{"compound": "Al5InP6(010) surface", "space_group": "Cm", "system": "film 11.7 angstroms in thickness", "method": "PBEsol", "average nearest-neighbor distance [angstrom]": 2.363, "film thickness (nucleus to nucleus) [angstrom]": 10.52, "shortest interatomic distance [angstrom]": 2.330}
{"compound": "CdPb2Br6", "system": "freestanding sheet", "method": "r2SCAN", "average nearest-neighbor distance [angstrom]": 2.863, "geometric thickness (center to center of the outermost atoms) [angstrom]": 3.231, "unit-cell parameter a [angstrom]": 7.465, "average distance between Pb and its 6 nearest neighbours [angstrom]": 3.051, "average distance between Cd and its 6 nearest neighbours [angstrom]": 2.809}